When the reaction Si2Cl6(g) + H* → SiCl3* + SiHCl3(g) (exchange with a surface group; the two bonds swap partners) at a surface Ge atom on H-covered Ge(110) (1.36 nm² cell) is calculated with r2SCAN+rVV10, the r(Si-Ge), bond formed, in the product geometry is 2.39 Å.